Simulation summary

| formula | symmetry | case | method | remark | result |
|---|---|---|---|---|---|
| AgGe2As3 | Cc | at 300 K | r2SCAN | - | cutoff frequency for 50% of the phonon heat transport in 100 nm grains 48 cm-1; cutoff frequency for 90% of the phonon heat transport in 100 nm grains 115 cm-1 |
| MgZrPt2Sb2 | I-42d | - | r2SCAN | - | strongest IR peak position 209 cm-1; intensity of the strongest IR band 256 km/mol; total infrared intensity 1021 km/mol; highest polar LO phonon frequency 244 cm-1 |
| GaZrSbO6 | P4_2nm | - | r2SCAN | - | NLO coefficient d_powder 0.58 pm/V; maximum SHG coefficient d for parallel pump and harmonic polarizations 1.39 pm/V; Miller's rule coefficient Δ 0.017 pm/V |
| CuScOSe | P4/nmm | - | r2SCAN | - | centroid of the Cu-projected phonon DOS 109 cm-1; centroid of the Sc-projected phonon DOS 236 cm-1; centroid of the O-projected phonon DOS 446 cm-1; centroid of the Se-projected phonon DOS 137 cm-1 |
| murdochite-type Mg6MnO8 | - | - | r²SCAN+U | without LO-TO splitting | maximum zone-center phonon frequency (no LO-TO splitting) 622 cm-1 |
| Sr2TiO(PO4)2 | Cc | - | r2SCAN | - | average on-site IFC (Sr) 103 N/m; average on-site IFC (Ti) 369 N/m; average on-site IFC (P) 992 N/m; average on-site IFC (O) 317 N/m |
| Sr2AgCuO4 | P4/mmm | mobile holes (h⁺) | r²SCAN + SOC | The undoped crystal's own electrons and holes change the coefficient by 10 μV/K or more up to 10²¹ per cm³ at 300 K, up to 10²¹ at 600 K and up to 10²¹ at 900 K, and the second set's often at heavier doping and lower temperature too. Those values hang on the overlap, and on giving electrons and holes the same relaxation time. r2SCAN can close a real gap. HSE06 gives these bands no gap | thermopower at 900 K for a doping level of 1e+18 cm⁻³ 18 μV/K; thermopower at 900 K for a doping level of 1e+19 cm⁻³ 18 μV/K; thermopower at 900 K for a doping level of 1e+20 cm⁻³ 17 μV/K; thermopower at 900 K for a doping level of 1e+21 cm⁻³ 15 μV/K |
| MgAgAs-type ErPtSb | - | - | HSE06 | - | optical permittivity ε_opt 15.9; refractive index 3.99; refractive index anisotropy (Δn) 0.000; optical reflectivity at photon energies below Eg 0.359; electronic contribution to the polarizability 13.8 Å³ per formula unit |
| Cu4PtO5 | P2/m | 600 K | r2SCAN | - | cutoff frequency for 50% of the phonon heat transport in 100 nm grains 81 cm-1; cutoff frequency for 90% of the phonon heat transport in 100 nm grains 199 cm-1 |
| BiGaAlSe4 | P4/nnc | 300 K | r²SCAN+rVV10 | - | intragranular κ_lat along the a axis (grain size 100 nm) 1.3 W m-1 K-1; lattice thermal conductivity κL of an individual 100 nm crystallite along the b axis 1.3 W m-1 K-1; lattice thermal conductivity along the c axis within a single 100 nm grain 2.8 W m-1 K-1 |
| Sc2GeSe | R-3m | - | r2SCAN | - | Eliashberg coupling constant λ 0.13; relative contribution of the three lowest phonon branches to λ 20 %; superconducting transition temperature 0.00 K; anisotropic Tc 0.00 K; phonon-enhanced Sommerfeld coefficient 1.6 mJ/(K² mol of formula units); total DOS at the Fermi level (both spins) 0.15 per eV per atom |
| Nb3GaC | Cmcm | - | r2SCAN | - | transition temperature Tc calculated with μ* set to 0.10 2.9 K; transition temperature Tc calculated with μ* set to 0.16 0.95 K |